Simulation summary

crystal & case & method & remark & lower bound on the uptake rate on Mo(110) relative to that on SiO$_2$ at 150 °C, as log10 & lower bound on the uptake rate on Mo(110) relative to that on SiO$_2$ at 250 °C, as log10 & lower bound on the uptake rate on Mo(110) relative to that on SiO$_2$ at 350 °C, as log10 & upper limit of the log10 uptake-rate ratio Mo(110)/SiO$_2$ at 150 °C & upper limit of the log10 uptake-rate ratio Mo(110)/SiO$_2$ at 250 °C & upper limit of the log10 uptake-rate ratio Mo(110)/SiO$_2$ at 350 °C \\
\hline
Mo(110) (clean) vs. a-SiO$_2$ (4.1 OH nm⁻²) & initial uptake of tricarbonyl(trimethylenemethane)ruthenium after the inhibitor 3-hexyne (100 Pa; a layer with a one-molecule gap in each cell wherever it stays), p$_{precursor}$ = 10 Pa & transition-state theory on rev-vdW-DF2//r2SCAN+rVV10 (no better than guessing on published processes) & this method missed its lab check on sticking probabilities; first steps on ideal surfaces, not a film's selectivity; one patch of a glass that a learned potential made; the limits are for a further step that takes 1 s or no time; the reference surface relaxed to a lower form; the slab has a lower form; this approach missed its lab check on selectivity; uptake on Mo(110) is rough & 4.7 & 3.3 & 2.6 & 8.7 & 5.7 & 6.6 \\